TiSe2 (space group Pca21), at 2 GPa / DFT-PBE / ΔH relative to P42/nmc -159.9 meV/atom
cubic TiS2 (space group Fm-3m, No. 225), under an applied pressure of 4 GPa / DFT-PBE (remark: doubtful: it includes the strain energy of another functional's geometry) / ΔH relative to P42/nmc 87.85 meV/atom